{"compound": "hexagonal WSi2", "space_group": "P6222", "system": "(0001) surface, 11.0 Å film", "method": "HSE", "computed bandgap [eV]": 0.00, "experiment": "WSi2 (hexagonal, P6222): band gap = 0.4 eV (film, thermal gap from intrinsic region above 800 K, metastable phase, sheet resistivity vs temperature)"}
{"compound": "Nb3AsP2", "space_group": "Imm2", "system": "(010) surface, 15.2 Å film", "method": "GGA-PBE", "computed bandgap [eV]": 0.00}
{"compound": "Cs2SnI6", "space_group": "Fm-3m", "system": "(111) surface, 13.9 Å film", "method": "revPBE+D3(BJ)", "computed bandgap [eV]": 0.22}
{"compound": "tetragonal Ca2SrF6 (100)", "space_group": "I4/mmm, no. 139", "system": "3.9 Å thick", "method": "HSE06@PBE", "computed bandgap [eV]": 7.94}
{"compound": "trigonal ordered Ga0.5Al0.5Sb", "space_group": "P3m1, no. 156", "method": "GGA-PBEsol", "computed bandgap [eV]": 0.15}
{"compound": "ferroelectric NbLiO3", "method": "HSE06@PBE", "computed bandgap [eV]": 5.46, "experiment": "optical gap = 3.85 eV (single crystal, congruent composition, absorption edge at 322 nm)"}
{"compound": "YGaIn4N6", "space_group": "P-3m1", "method": "HSE06@PBE", "computed bandgap [eV]": 1.52}
{"compound": "C", "space_group": "Fd-3m", "system": "(111) surface, 12.3 Å film, hydrogen-capped", "method": "SCC-DFTB+LJ (tight binding)", "computed bandgap [eV]": 7.17, "experiment": "bulk C (diamond, Fd-3m): band gap = 5.5 eV (bulk)"}